{"compound": "B1 PbTe", "system": "+1.2% uniaxial strain parallel to [111]", "method": "GFN1-xTB (tight binding)", "elastic strain energy [meV atom⁻¹]": 0.581, "axial stress under uniaxial loading (tensile positive) [GPa]": 0.499}
{"compound": "PbGe2Te3", "space_group": "Cm, No. 8", "method": "HSE06", "volume per atom [A^3/atom]": 30.7}
{"compound": "CoPd3", "space_group": "P4/mmm, No. 123", "system": "biaxially strained by -2% in the (001) plane", "method": "SOGGA", "DOS within ~0.2 eV of E_F [states/eV per atom]": 0.964, "average electron speed at the Fermi level [10⁵ m/s]": 3.850, "spin polarization near E_F [%]": -47.95, "maximum local spin moment [μ_B]": 1.983, "elastic strain energy [meV atom⁻¹]": 7.951, "mean in-plane stress (negative in compression) [GPa]": -5.337, "experimental value": "unstrained CoPd3 (phase not stated): ordered moment = 2 μB (for Co, neutron diffraction)"}
{"compound": "MgPtP", "space_group": "P-6m2", "method": "optB88-vdW", "remark": "without LO-TO splitting", "highest Γ-point phonon frequency [1/cm]": 335}
{"compound": "Au2GeO3", "space_group": "Cc, No. 9", "method": "r²SCAN", "volume per atom [A^3/atom]": 15.3}
{"compound": "CrB-type YSi", "method": "r²SCAN", "min. optical phonon freq. at Γ (imag. as negative) [1/cm]": 152.4}
{"compound": "Ti5WSb2", "space_group": "P-4m2, No. 115", "method": "PBEsol", "min. optical phonon freq. at Γ (imag. as negative) [1/cm]": 80.52}
{"compound": "InGa5P6", "space_group": "P3m1, No. 156", "method": "PBEsol", "min. optical phonon freq. at Γ (imag. as negative) [1/cm]": 42.71}
{"compound": "ZnTe", "space_group": "P6422", "method": "DD-RSH-CAM", "theoretical bandgap energy [eV]": 1.32, "experimental value": "ZnTe (zincblende, F-43m): band gap = 2.28 eV (300 K)"}
{"compound": "Cu4Pt", "space_group": "C2/m", "method": "EAM (force field)", "min. optical phonon freq. at Γ (imag. as negative) [1/cm]": 130.8}
{"compound": "CdSiN2", "space_group": "I-42d, No. 122", "method": "r²SCAN", "a-axis length [Å]": 4.812, "c-axis length [Å]": 8.165, "density [g/cm³]": 5.920, "nearest-neighbor distance averaged over all atoms [Å]": 1.882}
{"compound": "Zr3Ru3Ir3AlIn2", "space_group": "Imm2, No. 44", "method": "r²SCAN", "DOS within ~0.4 eV of E_F [states/eV per atom]": 0.178, "maximum zone-centre phonon frequency ω_max of the modelled cell [1/cm]": 297.4, "E_mix (ref. ZrRuIrAl and ZrRuIrIn, both F-43m) [meV atom⁻¹]": 2.219}
{"compound": "TiTa2C2", "space_group": "Immm, No. 71", "method": "HSE06", "ΔE_f [eV/atom]": -0.79}
{"compound": "Sb3Se2", "space_group": "R-3m, No. 166", "system": "keeping the Sb3Te2 lattice", "method": "HSE06", "theoretical bandgap energy [eV]": 0.00}
{"compound": "chalcopyrite MgSiAs2", "system": "biaxially strained by -3% in the (001) plane", "method": "HSE06", "volume per atom [A^3/atom]": 22.9}
{"compound": "ordered CdS0.75Se0.25", "space_group": "Pmm2, No. 25", "method": "PET-MAD-S 1.6 (machine-learned potential)", "volume per atom [A^3/atom]": 26.2}